First-principles data

| Compound | Symmetry | Case | Method | Isomer shift at Ir nuclei with respect to a metallic Ir absorber [mm/s] | Electric quadrupole splitting at the iridium nucleus [mm/s] | Principal EFG component V<sub>zz</sub> at the Ir site [×10²¹ V/m²] | EFG asymmetry parameter η at the Ir site |
|---|---|---|---|---|---|---|---|
| CaBi<sub>2</sub>IrO<sub>8</sub> | Cmmm | Mössbauer hyperfine parameters of 193Ir | r²SCAN | 0.08 | -2.29 | -14.9 | 0.05 |
| Y<sub>5</sub>Ir<sub>2</sub>Sn | I4/mcm | Mössbauer hyperfine parameters of 193Ir | r²SCAN | 2.37 | -2.11 | -13.4 | 0.37 |
| Sr2YbIrO6 | P21/c | 193Ir Mössbauer spectrum | r²SCAN | 0.00 | 1.86 | 11.6 | 0.50 |
| La<sub>4</sub>NiIr | C2/m | Mössbauer hyperfine parameters of 193Ir | r²SCAN | 3.75 | -1.39 | -8.86 | 0.34 |